At the SOGGA level, substitutional I on the At site (2-fold site) in a sheet of LaAt3 (1 in 24) shows an ionisation energy of 5.45 eV.
According to MS-B86bl, the (100) surface of LaVO4 (P4/nbm) (11.5 Å film) has an ionisation energy of 6.88 eV.